{"compound": "rock-salt MgO", "system": "+1% axial strain in the [111] direction", "method": "HSE", "theoretical lowest direct bandgap [eV]": 6.457, "E_strain [meV/atom]": 1.157, "uniaxial stress σ (positive in tension) [GPa]": 3.602, "lab value": "unstrained MgO (Fm-3m): band gap = 7.7 eV (direct, optical)"}
{"compound": "MgCdGe2Bi3As", "space_group": "P1", "method": "r²SCAN", "remark": "doubtful: it includes the strain energy of another functional's geometry", "ΔHf [eV per atom]": 0.01}
{"compound": "ZrScRh10", "space_group": "C2/m, no. 12", "system": "-2.25% [100] uniaxial strain, lateral dimensions fixed", "method": "GGA-PBEsol", "remark": "without LO-TO splitting", "maximum zone-center phonon frequency (no LO-TO splitting) [cm-1]": 267}
{"compound": "rock-salt TiC", "system": "-1% axial strain in the [111] direction", "method": "r²SCAN", "min. optical phonon freq. at Γ (imag. as negative) [cm-1]": 509.2}
{"compound": "Sc2CuIn", "space_group": "P4/mmm, no. 123", "system": "lattice parameters set to Sc2AuIn values", "method": "r²SCAN", "average DOS within approximately ±0.2 eV of the Fermi level [states/eV per atom]": 0.716, "Fermi-surface average of vF [10⁵ m/s]": 3.695, "orientationally averaged unscreened plasma frequency [eV]": 4.011, "ab-plane unscreened plasma frequency [eV]": 4.181, "ωp ∥ c [eV]": 3.647, "⟨ρλ⟩ (orientational average) [10⁻¹⁶ Ω m²]": 13.87}
{"compound": "Li2Ag2TiS4", "space_group": "I-42m, no. 121", "method": "PET-OMAD-S+D3(BJ) (machine-learned potential)", "Hill-averaged shear modulus GH [GPa]": 18.54, "polycrystalline Young's modulus (Hill) [GPa]": 47.60, "C11 [GPa]": 97.63, "C12 [GPa]": 37.74, "C13 [GPa]": 25.53, "C33 [GPa]": 28.97}
{"compound": "W2S", "space_group": "P4/nmm, no. 129", "system": "lattice parameters set to Nb2S values", "method": "DFT-LDA", "average DOS within approximately ±0.2 eV of the Fermi level [states/eV per atom]": 0.869}
{"compound": "Li2NaInI4", "space_group": "P2/m, no. 10", "method": "GGA-PBEsol", "static εr": 16.3}